First-principles data

Q: What does r²SCAN+U+rVV10 give for potassium europium copper chloride (K2EuCuCl6) (No. 2)?
A: The theoretical width of the forbidden gap in the insulating spin sub-band is 4.98 eV.